Computed values

formula; space group; system; theory; average electron effective mass [m_0]
NO2YZr; I2_12_12_1; external pressure of 4 GPa; PBEsol; 0.54
ordered NaSe0.5S0.5; P6_3mc; +1.6% (10-10) biaxial strain, out-of-plane dimension fixed; HSE06; 0.42